Sc5Si2Te (Fmmm), point defect P_Te, 1 in 4 / r2SCAN meta-GGA / N(E) within ~0.4 eV of EF 1.149 states/eV per atom
PbCd7S8 (Amm2), point defect Va_Cd^{×} (site 3 of 4), 32-atom cell, from the pure elements / r²SCAN+rVV10 (remark: doubtful: it includes the strain energy of another functional's geometry) / formation energy 2.99 eV
LaVNiP2 (I-4m2), point defect Va_P^{×}, 25-atom cell, from the pure elements / r2SCAN meta-GGA (remark: doubtful: it includes the strain energy of another functional's geometry) / formation energy 3.40 eV
Ba3Pd2Ge4 (C2/m), (110) surface, 4.0 Å film / HSE06 hybrid DFT (remark: doubtful: it includes the strain energy of another functional's geometry) / surface energy γ 0.63 J m-2
Cr (Pm-3n) / rev-vdW-DF2 / N(E) within ~0.4 eV of EF 0.858 states/eV per atom
NaCdAs (Pnma), (001) surface, 4.0 Å film / HSE06 hybrid DFT / valence band maximum below the vacuum level 3.52 eV
wolframite-type MgMoO4, point defect Pb_Mo, 1 in 4 / r2SCAN meta-GGA / lattice constant a 4.719 Å / b-axis lattice constant 5.790 Å / length of lattice vector c 5.021 Å / ⟨d⟩ from the doped site to its 4 NNs 2.124 Å / per-atom volume change ΔV/V0 5.029 %
CsAcSSe (R3m), neutral Cu interstitial, 28-atom cell / r2SCAN meta-GGA / maximum change in position of a host atom 0.281 Å
Pd2ZnIn2, slab model of the (100) surface, about 10 Å thick (on the ordered crystal's own axes) / DFT (PBEsol) / vacuum work function 4.50 eV
MgTi3Co4 (R-3m), point defect Pd_Co (next to 6 Co, 1 Mg and 7 Ti), 1 in 16 / r2SCAN meta-GGA / energy of substitution -0.33 eV
Ca3PbAg4Bi4 (Cm) / MACE-MPA-0 (machine-learned potential) / mean atomic volume 27.5 Å³/atom
ordered LaGa0.5Al2.5 (Amm2), point defect Si_Ga, 1 in 4 / AM05 / N(E) within ~0.4 eV of EF 0.331 states/eV per atom
HfRhPtIn (I-4m2) / r2SCAN meta-GGA / mean atomic volume 17.0 Å³/atom
MgCu3Ga2 (P6_3/mmc) / PET-OMat-S (machine-learned potential) / lowest Γ-point phonon frequency excluding acoustic modes (imaginary reported as negative) 40.29 cm-1
Si5CGe4 (Cm), (010) surface, 7.5 Å film / DFT-LDA / electron affinity 4.53 eV
Hf5N4 (R-3m) / r2SCAN meta-GGA / lattice constant a 3.189 Å / length of lattice vector c 39.40 Å / D_calc 13.61 g cm⁻³ / average distance from each atom to its closest neighbor 2.247 Å / minimum interatomic distance 2.206 Å